Computed values

| crystal | space group | method | result |
|---|---|---|---|
| triclinic Y3CoC4 | P-1 | DFT (r2SCAN) | yttrium 4d occupation number per atom 2.0; centroid of the occupied Y 4d PDOS (EF = 0) -3.22 eV; cobalt 3d occupation number per atom 7.9; centroid of the occupied Co 3d PDOS (EF = 0) -2.23 eV; carbon 2p occupation number per atom 3.2; centroid of the occupied C 2p PDOS (EF = 0) -5.11 eV |
| tetragonal SrIn5Ga | P4/mmm | DFT (r2SCAN) | indium 5s occupation number per atom 1.3; centroid of the occupied In 5s PDOS (EF = 0) -4.90 eV; indium 5p occupation number per atom 1.9; centroid of the occupied In 5p PDOS (EF = 0) -2.92 eV; gallium 4s occupation number per atom 1.1; centroid of the occupied Ga 4s PDOS (EF = 0) -6.38 eV |